r²SCAN gives C on Ga's site with added H near the interface of Al2O3 on cation-terminated In0.5Ga0.5As(001) (depth 2.9 Å in In₀.₅Ga₀.₅As from interface 1, upper cation-terminated In₀.₅Ga₀.₅As(001)/Al₂O₃ interface) (remark: one site in one model; one charge is only metastable; includes a wider rearrangement of the stack; the defect moves or rebonds away from this site; the same calculation in HSE06 missed its lab check) a (+2/0) charge transition level above the VBM of In₀.₅Ga₀.₅As of -0.10 eV, a (+1/0) charge transition level above the VBM of In₀.₅Ga₀.₅As of -0.63 eV, a (0/-1) charge transition level above the VBM of In₀.₅Ga₀.₅As of 1.64 eV and a (0/-2) charge transition level above the VBM of In₀.₅Ga₀.₅As of 1.07 eV.